formula	symmetry	system	functional	remark	result	observed
hexagonal molybdenum monoarsenide	P6_3/mmc, #194	-	r²SCAN	-	electronic DOS in a window of about ±0.4 eV centered on the Fermi energy 0.472 states/eV per atom	-
cubic MnIn2O4	Fd-3m, #227	-0.75% (001) biaxial strain	PBE	-	volume per atom 13.5 Å3/atom	-
orthorhombic AlB3N4	Imm2, #44	P = 2 GPa	PBE+D3(BJ)	-	calculated band gap 2.97 eV	-
HfSn3O8	C2/m	+1.6% biaxial strain in the (001) plane	PBEsol	-	longest Hf–neighbour distance in the first coordination sphere 2.084 angstrom; (001) out-of-plane strain -2.060 %	-
tetragonal Mn3S2Se	I-4m2, #119	FM	revPBE	-	maximum local spin moment 4.757 Bohr magnetons	-
monoclinic Li3TaSe2Te2	Cc, #9	-	HSE06	doubtful: it includes the strain energy of another functional's geometry	energy relative to the ordered Cmm2 structure 1.688 meV atom⁻¹	-
cubic perovskite calcium zirconate	-	P = 1.5 GPa	PBEsol	without LO-TO splitting	highest phonon wavenumber at q = 0 (without LO–TO splitting) 622 1/cm	-
rhombohedral In3GaS6	R3, #146	-1.5% (0001) biaxial strain	PBEsol	-	me* 0.08 m0	-
super-tetragonal bismuth ferrite	-	-	LAK	not the ground state	net spin moment 1.00 μB/atom	BiFeO3 (perovskite): saturation moment per atom = 0.01 μB (in a saturating field, 5 K, weak ferromagnetism of canted antiferromagnet, epitaxial film, SQUID magnetometry)
NbW5IrPt	Pmm2	-	PBE	-	volume per atom 16.1 Å3/atom	-
cubic ZnHfF6	Fm-3m, #225	-2.4% (110) biaxial strain	PBEsol	-	strain energy per atom 8.017 meV atom⁻¹; average in-plane stress (tensile positive) -3.451 GPa	-
willemite-II silicon nitride	-	-1% (111) biaxial strain	PBE	-	calculated direct gap Eg,dir 4.202 eV	unstrained Si3N4 (γ, spinel, Fd-3m): band gap = 5.05 eV (direct)